r2SCAN meta-GGA predicts that the (Ga_{Al} + N_{O}) complex in alpha-aluminum oxide (q = -1) has a Bader charge on a single Al atom at 2.2 Å from the defect centre of 2.51 e, a q_Bader(O) averaged over 2 atoms 2.3 Å from the defect center of -1.63 e, a q_Bader(O) averaged over 2 atoms 2.4 Å from the defect center of -1.58 e, a Bader charge on a single Al atom at 2.4 Å from the defect centre of 2.50 e, a Bader charge on a single Al atom at 2.6 Å from the defect centre of 2.51 e and a Bader charge on a single O atom at 2.8 Å from the defect centre of -1.69 e.

RPBE on rescaled r2SCAN geometries gives a free-standing 0.75 nm diameter [100] nanowire of TiSi2 (Fddd) (with a the shortest axis and c the longest, 15 atoms per repeat, as Ti5Si10, 300 K, current along the wire) (remark: not checked against measurements; partly reconstructed from the ideal cut) a ballistic conductance at -0.2 eV relative to the Fermi level of 2.34 G₀, a ballistic conductance at -0.1 eV relative to the Fermi level of 2.70 G₀, a ballistic conductance at +0.1 eV relative to the Fermi level of 1.29 G₀ and a ballistic conductance at +0.2 eV relative to the Fermi level of 1.39 G₀.

r2SCAN on HSE06 geometries predicts that B on Si's site next to interstitial H in Si2N2O (Cmc21) (charge -1, spin 1/2, about C1 symmetry, nucleus: H with 2 O at 2.29 to 2.49 Å and 2 N at 2.59 to 2.63 Å, part of the defect and with the most spin) (remark: this charge is never the stable one) has an A_iso(¹H) of 1404 MHz, a ¹H dipolar hyperfine coupling T (A∥ = a_iso + 2T) of -1.64 MHz and a Voronoi spin population of the atom of 0.834 electrons.

r2SCAN meta-GGA gives an As_{O} center in α-quartz silica (P3221) (total magnetization (μB): 1 for q = 0, 0 for q = -1) (remark: a lower state was found; such energies were too low in their lab check) an Eem^vert (e⁻ capture, initial q = 0) of 1.38 eV, a vertical optical transition energy for electron ionization at q = -1 of 3.28 eV, a classical (Franck-Condon) emission energy for radiative hole capture at charge -1 of 3.32 eV and a vertical excitation energy from the VBM to the defect level, initial charge state 0 of 5.23 eV.

PBEsol on rescaled r2SCAN geometries predicts that a freestanding 1.29 nm (100) film of nickel monoaluminide (NiAl) (Pm-3m) (9 atomic planes, both outermost planes Al, [011] transport at 300 K) (remark: not checked against measurements) has a Sharvin conductance per width GSh/W at a Fermi-level offset of -0.2 eV of 17.4 G₀/nm, a Sharvin conductance per width GSh/W at a Fermi-level offset of -0.1 eV of 16.1 G₀/nm, a Sharvin conductance per width GSh/W at a Fermi-level offset of +0.1 eV of 17.1 G₀/nm and a Sharvin conductance per width GSh/W at a Fermi-level offset of +0.2 eV of 17.9 G₀/nm.

rev-vdW-DF2 gives substitutional defect N_S in an unsupported 2H-WS2 sheet one monolayer thick (remark: such values missed their lab check) a (0/+1) donor level above the valence band of -0.19 eV, a (0/+1) donor level below the conduction band of 2.06 eV, a (+1/0) transition level referenced to vacuum of -6.12 eV, a (-1/0) acceptor level above the valence band of 0.81 eV, a (-1/0) acceptor level below the conduction band of 1.05 eV and a (0/-1) transition level referenced to vacuum of -5.12 eV.

PBE0-D3(BJ)//ωB97X-D3(BJ) gives electron-attachment-induced CO loss from gas-phase IrF(CO) giving IrF⁻ (remark: not checked against measurements) a thermochemical onset at 0 K of 1.34 eV.

r2SCAN+rVV10 gives initially unpassivated silver (111) surface with chlorine adsorbed to an areal density of 6.9 atoms/nm² (A = 0.86 nm² per surface cell) (remark: from a provisional projection) a bond-averaged Cl-Ag ICOHP for added Cl atoms with Ag coordination number 2 of -1.28 eV and an ICOBI bond index of the Cl–Ag bonds, averaged over added Cl with Ag coordination number 2 of 0.21.